First-principles data

According to DFT-r2SCAN, Er5Pt3 (space group P6_3/mcm) has a CIELAB lightness L* of 80, a CIE a* of 1, a color parameter b* of 3 and a C* (CIELAB color) of 3.